Simulation summary

formula & space group & system & functional & remark & defect formation enthalpy ΔHf [eV] \\
\hline
Sc4Y3N7 & C2/m & neutral V_Y (site 2 of 2), 42-atom cell, from the pure elements & SevenNet-0+D3(BJ) (machine-learned potential) & - & 6.83 \\
ordered Ge1.5Si1.5N4 & R3 & neutral V_Ge, 28-atom cell, from the pure elements & DFT (PBEsol) & - & 8.53 \\
ordered Sn0.25Ge0.75Te & Cm & neutral V_Te (site 1 of 3), 24-atom cell, from the pure elements & DFT (r2SCAN) & doubtful: it includes the strain energy of another functional's geometry & 1.46 \\
La2SbBi & R-3m & neutral Bi-on-Sb antisite, 28-atom cell, from the pure elements & MACE-MPA-0 (machine-learned potential) & - & 0.43 \\
ordered In0.25Al0.75N & P3m1 & neutral Al_In, 32-atom cell, from the pure elements & MACE-MPA-0 (machine-learned potential) & - & -3.43 \\
InAlAsSb & R3m & neutral As vacancy, 28-atom cell, from the pure elements & PET-MAD-S 1.6 (machine-learned potential) & - & 1.10 \\
Ce2ZrS6 & P-3m1 & neutral V_Ce, 36-atom cell, from the pure elements & r²SCAN+D3(BJ)-ATM & doubtful: it includes the strain energy of another functional's geometry & 9.46 \\
Mg2CdZnO4 & Pmm2 & neutral O vacancy (site 1 of 4), 32-atom cell, from the pure elements & SevenNet-l3i5+D3(BJ) (machine-learned potential) & - & 4.67 \\
Ti2CSi & Pmm2 & neutral V_Ti (12-fold site), under +0.8% of biaxial strain in the (001) plane (on the ordered crystal's own axes), 32-atom cell, from the pure elements & PET-OMAD-S (machine-learned potential) & - & 2.27 \\
α-rhombohedral boron & - & neutral V_B (6-fold site), 48-atom cell, from the pure elements & DFT (PBE) & doubtful: it includes the strain energy of another functional's geometry & 4.32 \\
Bi3SbTe6 & Cm & neutral V_Te (site 5 of 6), 30-atom cell, from the pure elements & PET-OMat-S+D3(BJ) (machine-learned potential) & - & 1.97 \\
In5PAs4 & Cm & neutral H interstitial, 30-atom cell, from the pure elements & PET-OMat-S (machine-learned potential) & - & 0.69 \\